DFT results

Ba3Pb2 in P43212, no. 96 / LDA / theoretical minimum vertical band gap: 0.557 eV